Calculated properties

Hf4AuGeN2 [P-6m2], As at the Au position (As_Au), 1 out of 4; r²SCAN; ΔE_sub -0.20 eV
LiScPb2O6 [R3]; DFT-LDA; formation energy per atom -2.00 eV per atom